DFT results

Ni$_{3}$PtGa$_{4}$ intermetallic [R3] by r2SCAN => wavelength (dip in reflectance) 700 nm, reflectance (dip in reflectance) 50 %
Bi$_{2}$GeSe$_{4}$ [R-3m] by r2SCAN+rVV10 => theoretical least direct gap 0.66 eV, theoretical band gap with spin-orbit coupling 0.20 eV